First-principles data

At the r²SCAN+rVV10 level, Mg-Ti co-doped wurtzite GaN with 4.17% Mg and 4.17% Ti on the cation sites (fully relaxed, single Ga₄₄Mg₂Ti₂N₄₈ SQS) (remark: not checked against measurements) shows a kt² of 1.9 %.
At the ωB97M-V//r²SCAN+rVV10 with a CCSD(T) cluster correction level, the reaction Si2H6(g) + H* → SiH3* + SiH4(g) (exchange with a surface group; the molecule's Si atom gives one of its own H atoms to the leaving group, and takes the surface's) at a surface Si atom on Si₀.₇₅Ge₀.₂₅(001)-2×1 with H surface coverage, in-plane lattice constant fixed to that of Si (ε = −1.0%) (2.36 nm² surface cell) (remark: not checked against measurements; one random arrangement of the alloy) shows a ΔE‡ (from the adsorbed state) of 2.04 eV, an apparent activation energy (TS relative to the separated reactants) of 1.56 eV, a reverse activation barrier measured from the adsorbed final state of 2.11 eV and an overall kinetic barrier for reaction and desorption (largest cumulative climb between any state and a later one) of 2.04 eV.
According to HSE06 + Boltzmann transport with a constant mean free path, CsCl-type RhMg (Pm3̄m) (crystal structure from r2SCAN) (remark: the same calculation in r2SCAN missed its lab check) has a low-field Hall coefficient R_0 at T = 295 K of 0.961 ×10⁻¹⁰ m³/C.
According to r²SCAN, the V(O)-V(Be) complex in alpha-BeO (global-minimum configuration found for each charge state) (remark: not checked against measurements) has a charge-state transition level (0/−) referenced to the VBM of 4.59 eV, a ∂(ε(0/-1) − E_VBM)/∂P of -14 meV/GPa and a pressure coefficient of the depth of the (0/-1) charge transition level below the conduction band edge of 64 meV/GPa.
At the r²SCAN+rVV10 level, a 3-atom Sn cluster on Ti(0001) (lowest form found, unreacted with the surface) (remark: this method missed its lab check; the slab's magnetism may be an artefact) shows an E_b/n relative to isolated adatoms (positive = attractive) of 0.10 eV, a binding energy of one atom to the rest of the adsorbed cluster, relative to an isolated adatom (positive if bound) of 0.06 eV and a cohesive energy per atom of the adsorbed cluster, including its bonding to the surface, vs. free atoms (positive = bound) of 4.42 eV.
According to PBEsol ΔSCF on r²SCAN+rVV10 geometries, a surface O atom (bonded to H and Si, and to Hf of the adsorbate; 0.3 Å below the adsorbate-free surface's top heavy atom) beside intact adsorbed HfCl4 on dried amorphous SiO₂ substrate with exposed, strained silicon sites and 1.4 × 10¹⁴ free OH groups per cm² (surface coverage 0.69 nm⁻²) (remark: its lab check passed, but had no case like this; one small patch, and a learned potential made the glass; the surface is metastable, as it has a lower form; at best metastable, as a reacted form is lower) has an O 1s core-electron binding energy (CEBE) from the adsorbate-free substrate's vacuum level on a scale anchored to one measured line of 539.61 eV and an O 1s chemical shift referenced to the substrate's own O 1s line of 1.44 eV.
At the RPBE level, the aluminum vacancy on the Al/Ru-terminated (211) face of RuAl in the CsCl structure (bulk-terminated surface) (remark: the same calculation in r2SCAN missed its lab check on pure metals' adatoms; its lowest form is Ru vacancy plus Ru on Al's site; uses lower magnetic states in which it wasn't relaxed; this ideal face wouldn't be stable in equilibrium) shows a migration barrier parallel to [011̄] of 2.33 eV, an effective diffusion barrier along [011̄], formation energy plus migration barrier, stoichiometric crystal at 300 °C of 2.67 eV and an E_m along [011̄] (from the lowest metastable state on the path) of 1.47 eV.
According to r²SCAN+rVV10, the reaction Si-N + HF → Si-F + H-N of one molecule with one Si-N bond in hydrogenated amorphous silicon carbon nitride (SiCN:H) with 21 at.% H (model composition Si₄₆N₃₂C₂₆H₂₈) (one typical 1.73 Å Si–N bond, bonded neighbours: 2 N and 2 C for the target Si, 3 Si for the outgoing N, whose back-bonds lie at 121° and 122° to the bond) (remark: not checked against measurements; the glass is a bond-switching model; this glass's gap and easiest reactions may be those of defects) has a pre-reactive complex energy relative to the separated reactants (free molecule and empty glass) of -0.40 eV.
According to HISS, O-vacancy defect near the interface of an amorphous Al₂O₃ film on amorphous SiO₂ (z = 2.6 Å into a-Al₂O₃ (z = 0 at interface 1), bonding neighbors: 3 Al) (remark: one site in one model; not converged with the cell's size; the same calculation in HSE06 missed its lab check) has a U_eff = E(q+1) + E(q−1) − 2E(q) at q = -1 of -0.99 eV.
According to r²SCAN, N on O's site in amorphous In-Ga oxide (In:Ga = 1:1) (at an O site originally bonded to Ga at 1.84 Å, Ga at 1.86 Å, In at 2.08 Å) (remark: a learned potential made the glass; not checked against measurements, and a related check on crystals missed; one site in one model) has a charge-state transition level (+/−) referenced to the VBM of 1.33 eV.
According to r²SCAN+rVV10, GaEt3 adsorbed on bare monoclinic HfO2(-111) (molecular adsorption, coverage 0.76 nm⁻²) has an adsorbate net charge from Bader analysis of -0.03 e and a change in vacuum level on adsorption of -0.05 eV.
At the B2GP-PLYP-D3(BJ)//ωB97X-D3(BJ) level, gas-phase negative ion formation via e⁻ + TeO₂Br → TeOBr⁻ + O (remark: not checked against measurements; a ground state's spin is unsure) shows a minimum energy thermochemically required for the reaction at 0 K of 0.06 eV.
At the HSE level, S on Ge's site in diamond-cubic Ge (Fd-3m) (net spin 1 μB at charge +1 and 0 μB at charge 0) (remark: it has rearranged away from the named sites; such energies were too low in their lab check) shows a vertical luminescence energy for conduction-band electron capture, initial defect charge +1 of 0.22 eV and a vertical optical transition energy for hole ionization at q = +1 of 0.57 eV.
According to optB86b-vdW on r²SCAN geometries, W migration by the vacancy mechanism in V2N (P-31m) (on V's site, paired with a vacancy of V) (remark: not checked against measurements) has a binding energy of the solute–vacancy pair (positive values mean binding) of 0.27 eV.
At the ωB97M-V//ωB97X-D3(BJ) level, the gas-phase dissociation Ru(EtCp) → Ru + EtCp (remark: not checked against measurements; an atom's spin-orbit lowering may be too small) shows a bond dissociation energy at 0 K of 3.28 eV.
At the rev-vdW-DF2 level, NH2NH adsorbed on Ru(0001) precovered with 2.5 acac per nm² (1.59 nm² cell, acac: acetylacetonate) shows a minimum adsorbate–surface N–Ru distance of 2.10 angstrom, a longest N-H bond length in the adsorbate of 1.04 angstrom and an adsorbate N–N bond length of 1.45 angstrom.
According to PBE0-D3(BJ)/SMD//B3LYP-D4, the In-O bond-breaking reaction in aqueous etching of In silicate by the F⁻ ion (cluster model In(OH)₂(H₂O)-OSi(OH)₃) (microsolvated by 3 extra waters, 1 mol/L etchant, metal binds the entering ligand first) (remark: this method missed its lab check; includes the metal's uptake of water; the metal may hold too few waters; forms with a further bridge, which can be much lower, were left out) has a Gibbs free energy of association of the separated reactants into the reactant complex at 25 °C of -16.9 kJ mol⁻¹, a Gibbs free energy of the first transition state (In-F bond formation) relative to the separated reactants at 25 °C of 1.2 kJ mol⁻¹, a free energy of intermediate 1 (bond not yet cleaved, new ligand other than water bound to the metal) at 25 °C with respect to the separated reactants of -29.2 kJ mol⁻¹, a G_rel of the 2nd TS (2 H transfers, T = 25 °C, zero at isolated reactants) of -0.7 kJ mol⁻¹, a second-intermediate free energy referenced to the free reactants (bond not yet broken, entering group other than water bonded to the metal, 25 °C) of -14.2 kJ mol⁻¹ and a TS3 free energy vs. free reactants (In-O bond rupture, 25 °C) of -0.6 kJ mol⁻¹.
According to r²SCAN, an O atom (bonded to 3 In and 1 Zn; 3.94 Å from the defect) at interstitial H (charge +1; as a hydroxyl; nearest metals Zn at 2.5 Å, Zn at 2.5 Å, In at 2.8 Å, In at 2.9 Å and In at 3.1 Å) in amorphous In-Zn mixed oxide with a molar In-to-Zn ratio of 1:1 (remark: not checked against measurements; a learned potential made the glass; without the cell's charged background, about 0.2 eV higher per unit of positive charge; with the core hole its sign may differ) has an initial-state O 1s core-level shift (CLS) from the mean O binding energy in the defect-free film of -0.41 eV and an O 1s BE shift (initial state only, same atom, defective minus pristine) of 0.08 eV.
At the DD-r²SCAN level, Sb on Ga's site in wurtzite GaN (P63mc) (net spin 1 μB at charge +1 and 0 μB at charge 0) (remark: such values missed their lab check) shows a lattice relaxation energy in charge state +1, starting from the relaxed structure of charge state 0 of 1.43 eV and a lattice relaxation energy in charge state 0, starting from the relaxed structure of charge state +1 of 0.73 eV.
According to optB88-vdW//rev-vdW-DF2, the reaction CH3O* → CH3* + O* on Al-terminated γ-TiAl(110) (remark: the same calculation in rev-vdW-DF2 missed its lab check; the program warned about an electronic state) has an activation energy from the adsorbed reactant of 1.05 eV.
At the ωB97M-V//PBE0-D3(BJ) level, the gas-phase reaction Y(nPr)3 → Y(nPr)2 + nPr (remark: not checked against measurements) shows a ΔH_diss(298 K) of the bond of 287.8 kJ mol⁻¹, a free energy change ΔG for the reaction at 298 K, 1 bar of 225 kJ mol⁻¹, a free energy change ΔG for the reaction at 500 K, 1 bar of 182 kJ mol⁻¹ and a free energy change ΔG for the reaction at 700 K, 1 bar of 140 kJ mol⁻¹.
According to ωB97X-D3(BJ), gaseous VOF⁺ (doublet, cation of: fluorooxovanadium) has a ZPE correction of 0.144 eV.
At the r²SCAN level, a Ga atom (bonded to 4 O; 3.97 Å from the defect) at interstitial H (charge +1; as a hydroxyl; nearest metals Ga at 2.5 Å, Ga at 2.5 Å, Ga at 2.7 Å, Ga at 2.7 Å and Ga at 2.8 Å) in amorphous In-Ga-Zn oxide (In:Ga:Zn = 1:4:1) (remark: not checked against measurements; a learned potential made the glass; without the cell's charged background, about 0.2 eV higher per unit of positive charge; with the core hole its sign may differ) shows an initial-state Ga 1s core-level shift (CLS) from the mean Ga binding energy in the defect-free film of -0.04 eV and a Ga 1s BE shift (initial state only, same atom, defective minus pristine) of 0.10 eV.
At the rev-vdW-DF2 level, CF4 adsorbed on bare NiSi(010), in the setting Pnma, whose b is the shortest axis (coverage 0.89 per nm², intact) (remark: not checked against measurements; the thin slab distorts; the surface is metastable, as it has a lower form) shows an E_ads (negative for stable adsorption) of -0.14 eV.
According to GGA-PBEsol, Al/Ta co-doped tetragonal Hf₀.₅Zr₀.₅O₂ (P42/nmc) with 6.25% Al and 6.25% Ta on the cation sites (fully relaxed, single Hf₁₄Zr₁₄Al₂Ta₂O₆₄ SQS) (remark: not checked against measurements; the tetragonal cell is distorted, and is tetragonal only on average) has a shortest edge length of the pseudo-cubic unit cell of 5.043 angstrom, an intermediate-length cell edge in the pseudocubic setting of 5.075 angstrom and a longest pseudocubic lattice parameter of 5.227 angstrom.
At the r²SCAN+rVV10 level, the reaction Hf(NMe2)4 → Hf(NMe2)3* + NMe2* (Hf(NMe2)4 = tetrakis(dimethylamido)hafnium) at a full inhibitor layer of ethanol (bound by EtOH → C2H5O* + ½ H2; 5.9 per nm²) on clean molybdenum (110) surface (1.54 nm² supercell) (remark: not checked against measurements) shows an apparent barrier (transition state vs. separated reactants) of 2.34 eV, a barrier height measured from the adsorbed state of 2.97 eV and a shift of the transition-state energy by the inhibitor, inhibited less uninhibited surface, each at its best site of 5.54 eV.
At the r²SCAN level, the Σ5 (001) twist grain boundary in bcc Ta shows a shortest Ta-Ta contact of 2.78 angstrom.
At the LDA level, P21/c Hf₀.₅Zr₀.₅O₂ with 12.5% of the cations replaced by Ce (+2% biaxial strain relative to the polar phase's (001) plane, lowest-energy orientation for this phase, one Hf₁₄Zr₁₄Ce₄O₆₄ SQS cell) (remark: not checked against measurements) shows a one third of the trace of the static dielectric tensor at fixed strain of 20.2, a strain-clamped static permittivity along the film normal, with both the long axis and the twofold axis in the plane of the film of 22.8, an average high-frequency dielectric constant ε_∞ of 5.40, a smallest principal static relative permittivity, strain-clamped of 17.6, an intermediate principal value of the clamped static dielectric tensor of 20.2 and a largest principal static dielectric constant at fixed strain of 22.8.
At the PBEsol ΔSCF on r²SCAN+rVV10 geometries level, a C atom (in C5H8O2; bonded to 3 H and C; one of 2 alike) of reacted acetylacetone (enol) (inserted into a surface Si-Si bond) on OH- and H-passivated Si(100)-2×1 (one of each per dimer, OH lining one side of the row and H the other) (surface coverage 0.85 nm⁻²) (remark: other products may be lower) shows a C 1s core-electron binding energy (CEBE) from the adsorbate-free substrate's vacuum level on a scale anchored to one measured line of 289.01 eV.
At the PBEsol + Landauer transport level, Ta occupying Ti sites at the (011) twin plane in C54 TiSi₂ (solute loading 0.88 atoms nm⁻², a the shortest axis, c the longest) (remark: the same calculation in r2SCAN missed its lab check on pure metals' clean boundaries; the solute hardly binds there; the solute's site lies off the boundary plane; may not be converged) shows a solute-induced increase in specific grain boundary resistance of 0.054 fΩ m², a RA product of 0.837 fΩ m², an average probability of electron reflection of 33.9 % and a conductance per area from the Landauer formula of 0.4043 ×10¹⁵ S/m².
According to scalar-relativistic r²SCAN, an isolated Al⁰–Te⁰ atom pair (lowest-energy electronic state found) has a highest occupied molecular orbital (HOMO) energy at r = 0.5 Å of -2.46 eV, a highest occupied molecular orbital (HOMO) energy at r = 0.6 Å of -3.24 eV, a highest occupied molecular orbital (HOMO) energy at r = 0.7 Å of -2.68 eV, a highest occupied molecular orbital (HOMO) energy at r = 0.8 Å of -2.77 eV, a highest occupied molecular orbital (HOMO) energy at r = 0.9 Å of -3.05 eV and a highest occupied molecular orbital (HOMO) energy at r = 1 Å of -3.26 eV.
According to r²SCAN+rVV10, an isolated slab with 16 metal-atom layers built from bulk P21/c ZrO₂ in the (011) orientation (pristine surface) (remark: this method missed its lab check) has an interlayer relaxation between cation layers 7 and 8 relative to the bulk (numbered from the surface, averaged over both faces) of 0.0 % and an interlayer relaxation between cation layers 8 and 9 relative to the bulk (numbered from the surface, averaged over both faces) of 0.1 %.